[PBEsol] Na3SbS4 [I-43m], -2% uniaxial strain along [111]: E_strained − E_unstrained = 0.340 meV/atom, longitudinal stress in uniaxial tension (+) or compression (−) = -0.263 GPa